Q: What does DFT-PBE give for CsCl-type TiCu (relaxed from P4/mmm) (remark: doubtful: it includes the strain energy of another functional's geometry)?
A: The energy difference ΔE with respect to the P3m1 phase is -173.2 meV/atom.